Computed values

DFT-HSE06 gives trigonal Hf2 N6 W3 Zr1 (P3, #143) (remark: doubtful: it includes the strain energy of another functional's geometry) an alloy formation enthalpy from the P-6 parent compounds HfWN2 and ZrWN2 of 2.257 meV atom⁻¹. DFT-HSE06 gives trigonal Hf1 N6 W3 Zr2 (P3, #143) (remark: doubtful: it includes the strain energy of another functional's geometry) an alloy formation enthalpy from the P-6 parent compounds HfWN2 and ZrWN2 of -0.617 meV atom⁻¹.